DFT results

Boltzmann equation in r²SCAN predicts that rubidium tellurate (Rb<sub>2</sub>TeO<sub>4</sub>) (P4<sub>1</sub>22) (temperature: 300) has a mean phonon thermal conductivity at 300 K calculated with the r2SCAN functional of 0.85 W m-1 K-1, a smallest eigenvalue of the κ<sub>L</sub> tensor at 300 K (r2SCAN-BTE) of 0.60 W m-1 K-1, a κ<sub>L</sub>,max/κ<sub>L</sub>,min at 300 K (r2SCAN, BTE) of 2.28, an average phonon broadening relative to mode frequency at 300 K from the BTE with the r2SCAN functional of 3.0 % and a proportion of κ<sub>L</sub> due to wave-like phonon tunnelling at 300 K (Boltzmann equation, r2SCAN) of 24 %.
r2SCAN gives NaAg<sub>2</sub>Sb (Cmcm) a spin polarization of the current (negative for minority spin) of 0.0 %.
r2SCAN gives Rh<sub>3</sub>InSnSe<sub>2</sub> (R-3m) a computed E<sub>gap</sub> of 0.15 eV.
PBEsol predicts that NaSnTa<sub>2</sub>S<sub>4</sub> (P3m1) has a lowest principal resistivity ρ<sub>min</sub> at 300 K (phonon scattering only) of 28.61 μΩ-cm and a resistivity anisotropy ρ<sub>max</sub>/ρ<sub>min</sub> of 12.01.